PBEsol on HSE06 geometries predicts that the Zr(La)–N(O) complex in hexagonal lanthanum(III) oxide (charge +1, spin 1/2, on the O site with 6 La at a mean 2.73 Å, about C1 symmetry, nucleus: La with 6 O at 2.36 to 2.76 Å and 1 N at 2.81 Å, 2.81 Å from the atom with the most spin) (remark: this charge is never the stable one; the isotropic part lacks core polarization) has an isotropic ¹³⁹La hyperfine coupling a of 3.49 MHz and an axial ¹³⁹La hyperfine coupling b (A∥ = a + 2b) of 13.5 MHz.